Calculated properties

At the RPBE+D4 level, the coincidence interface of Al-terminated θ-CuAl2(001) with two sheets of graphene (3:20 coincidence cell, 15° rotation, graphene strained 3.5% and -0.4%) (remark: the same calculation in r2SCAN missed its lab check; an idealized interface; the partner is strained, as a thick film wouldn't be; a lower structure may exist; its dispersion energy is unsure) shows a thermodynamic work of adhesion of 0.37 J m⁻². At the PBEsol level, the junction of two (0001)-oriented hexagonal close-packed ruthenium crystals separated by 4 atomic planes of (001)-oriented TaC in the sodium chloride structure (stacking sequence from the bottom, 5:3:5 surface-cell match, coherency strain at most 2.5%, relative azimuthal rotation of close-packed rows between neighbours 14° then 14°) (remark: the same calculation in r2SCAN missed its lab check; an idealized interface; a lower structure may exist) shows an interface work of adhesion, TaC/top Ru of 3.48 J m⁻². According to RPBE, the CsCl-type NiAl(110) / Si-terminated fluorite CoSi2(111) junction (listed from the bottom up, strained by up to 2.8%, each crystal's close-packed rows turned from the last one's by 9°) (remark: the same calculation in r2SCAN missed its lab check; an idealized interface) has a CoSi₂-on-NiAl work of adhesion of 2.00 J m⁻². According to r²SCAN+rVV10, the coincidence interface of Mo(110) with bcc Ta(110) (9:8 surface unit cells, twist angle 19.5°, in-plane strain in Ta of 1.1% and 1.1%) (remark: the same calculation in r2SCAN missed its lab check; an idealized interface; a lower structure may exist; an atom of the conductor has entered the other material) has a thermodynamic work of adhesion of 5.64 J m⁻² and a work of separation with each face keeping its interfacial atoms of 5.94 J m⁻². At the r2SCAN level, the bcc Mo(110) / 4 atomic planes of fcc Al(111) / bcc Mo(110) junction (stack given from the bottom up, maximum strain 2.8%, parallel close-packed rows) (remark: this method missed its lab check; an idealized interface; a layer is distorted or partly rebuilt) shows a work of adhesion between the aluminum and the upper molybdenum of 4.01 J m⁻². At the PBEsol level, the CsCl-type NiAl(110) / CsCl-type RhAl(110) junction (stack given from the bottom up, maximum strain 2%, parallel close-packed rows) (remark: the same calculation in r2SCAN missed its lab check; an idealized interface) shows a RhAl-on-NiAl work of adhesion of 3.82 J m⁻². According to RPBE+D4, the coincidence interface of B20 CoSi(001) with two sheets of graphene (4:15 coincidence cell, 15° rotation, graphene strained 0.8% and -3%) (remark: the same calculation in r2SCAN missed its lab check; an idealized interface; the interface was relaxed in a higher electronic state; its electronic or magnetic state is unsure) has a thermodynamic work of adhesion of 0.57 J m⁻². At the RPBE level, the L12 Al3Sc(111) / 7 atomic planes of N-terminated rock-salt TaN(111) / L12 Al3Sc(111) junction (bottom layer first, near-coincidence cell with 4, 13 and 4 surface unit cells, strain no more than 2.1%, twist angles between neighbouring crystals' close-packed directions θ_1 = 14°, θ_2 = 14°, parallel lead orientations (no twin)) (remark: the same calculation in r2SCAN missed its lab check; an idealized interface) shows a work of adhesion between TaN and upper Al₃Sc of 1.09 J m⁻². At the RPBE level, the hcp Ru(0001) / 3 atomic planes of N-terminated rock-salt TiN(111) / CsCl-type RuAl(110) junction (listed from the bottom up, matched at 12:10:6 surface cells, strained by up to 3.8%, each crystal's close-packed rows turned from the last one's by 27° then 21°) (remark: the same calculation in r2SCAN missed its lab check; an idealized interface) shows a W_ad of the Ru(bottom)/TiN interface of 2.81 J m⁻² and a work of adhesion between TiN and upper RuAl of 2.47 J m⁻². At the PBEsol level, the C54 TiSi2(001) / 4 atomic planes of hcp Ti(0001) / C54 TiSi2(001) junction (bottom → top, 7:19:7 in-plane cells, strain ε_max = 1.2%, twist between close-packed rows θ_12 = 11° and θ_23 = 11°, a < b < c) (remark: the same calculation in r2SCAN missed its lab check; an idealized interface; a lower structure may exist) shows an adhesion work at the Ti/top TiSi₂ interface of 3.99 J m⁻². At the PBEsol level, the hcp Ti(0001)–bcc Mo(110) contact (the lowest in energy of 3 small samples, listed from the bottom up, matched at 14:15 surface cells, strained by up to 0.7%, close-packed rows parallel, with about 50% of the atoms exchanged at random between the two interfacial planes) (remark: the same calculation in r2SCAN missed its lab check; the mixing is imposed, and needn't be stable) shows a work of adhesion between Ti (bottom) and Mo (top), including the demixing energy of 5.70 J m⁻². At the RPBE level, the fcc Cu(111) / Ta-terminated CuAl2-type Ta2Si(110) junction (bottom-to-top order, 4:1 surface-cell match, maximum strain 0.2%, 29° twist between close-packed rows of successive crystals) (remark: the same calculation in r2SCAN missed its lab check; an idealized interface; a lower structure may exist) shows a work of adhesion between the lower Cu and the upper Ta₂Si of 2.06 J m⁻². According to r2SCAN, the coincidence interface of Si-terminated CoSi2(111) with bcc Ta(110) (5:8 surface unit cells, twist angle 24.7°, in-plane strain in Ta of 0.5% and -1.5%) (remark: this method missed its lab check; an idealized interface) has a thermodynamic work of adhesion of 3.91 J m⁻². According to r2SCAN, the fcc Al(111) / Al-terminated θ-CuAl2(110) junction (listed from the bottom up, matched at 3:1 surface cells, strained by up to 1%, close-packed rows parallel) (remark: this method missed its lab check; an idealized interface) has a work of adhesion between the lower Al and the upper CuAl₂ of 1.78 J m⁻². According to r²SCAN+rVV10, the coincidence interface of Cu(111) with Si-terminated 3C-SiC(111) (near-coincidence 13:9 cell, rotated through 13.9°, SiC layer under -1.4% and -1.4% in-plane strain) (remark: the same calculation in r2SCAN missed its lab check; an idealized interface; its electronic or magnetic state is unsure) has a thermodynamic work of adhesion of 3.83 J m⁻². According to r2SCAN, the FeB-type TiSi(010) / 4 atomic planes of hcp Ru(0001) / FeB-type TiSi(010) junction (stacking sequence from the bottom, 3:15:3 surface-cell match, coherency strain at most 2.1%, relative azimuthal rotation of close-packed rows between neighbours 8° then 8°) (remark: this method missed its lab check; an idealized interface; it has moments that may be an artifact; a lower structure may exist) has an adhesion work at the Ru/top TiSi interface of 4.25 J m⁻².